{"compound": "bare monoclinic HfO2(-111)", "system": "S atom (bonded to 2 H, and to Hf of the surface; donating an H bond to O) of intact adsorbed H2S, coverage 0.76 per nm²", "method": "PBEsol ΔSCF on r2SCAN+rVV10 geometries", "remark": "not checked against measurements; at best metastable, as a reacted form is lower", "core-level S 2p3/2 binding-energy shift (relative to S bonded to 2 H in gaseous H2S) [eV]": -1.42}
{"compound": "ferroelectric o-phase (Pca21) Hf0.5Zr0.5O2 (001) layer between two grounded W (110) contacts", "system": "8 cation planes thick, ordered alloy, bcc W strained to fit the film, abrupt single-domain model, polarization counted from cubic fluorite, with 1/2 H added for each outermost cation at its top interface, polarized toward the top interface, at the interface that the polarization points toward", "method": "r2SCAN+rVV10", "remark": "not checked against measurements", "distance from the film's outermost cations to the electrode's first plane [Å]": 2.61, "buckling of the electrode's first plane [Å]": 0.30, "Bader charge of the nearer half of the electrode [e/nm²]": 1.41, "mean Bader charge of the film's outermost H [e]": -0.51, "mean Bader charge of the film's outermost O [e]": -1.26, "greatest height of the film's H beyond its outermost cations [Å]": 1.39}
{"compound": "gaseous GaMeBr", "system": "name: bromo(methyl)gallium", "method": "ωB97X-D3(BJ)", "Hirshfeld charge on the Ga atom [e]": 0.34, "Hirshfeld charge on the methyl ligand [e]": -0.10, "Hirshfeld charge on the Br atom [e]": -0.24, "Hirshfeld spin population on the Ga atom": 0.68, "Hirshfeld spin population on the methyl ligand": 0.20, "Hirshfeld spin population on the Br atom": 0.12}
{"compound": "Cu self-adatom on Cu(100) with 25 at.% Co in the outermost layer", "method": "transition-state theory on r2SCAN+rVV10 with PBEsol's prefactor", "remark": "not checked against measurements; the added element's arrangement is assumed; the prefactor is assumed, and may be tenfold off", "rate per path of exchange with a surface atom (25 °C) [s⁻¹]": 0.00061, "rate per path of exchange with a surface atom (100 °C) [s⁻¹]": 0.91, "rate per path of exchange with a surface atom (250 °C) [s⁻¹]": 3700, "rate per path of exchange with a surface atom (400 °C) [s⁻¹]": 380000}